DFT results

CoBrF (space group I2₁2₁2₁, No. 24)
functional: a study of an altermagnet's splitting in HSE06 (with r2SCAN+U's k-mesh correction)
remark: from a coarse k-mesh
mean AM spin splitting at the HSE06 level: 0.063 eV